Calculated properties

formula & space group & theory & remark & result \\
\hline
Ga2Pt6Mg3Sb & No. 139 & r²SCAN & - & E_form -0.74 eV/atom \\
Zr2HfMgN4 & No. 194 & r²SCAN & - & incompressibility 225 GPa \\
Nb2Se3S3 & No. 2 & r²SCAN & - & density 4.94 g/cm^3; E_coh 4.47 eV/atom \\
(110) alpha-Sn2Bi2O7 surface & No. 9 & r²SCAN & may be polar & surface energy 1.22 J/m^2 \\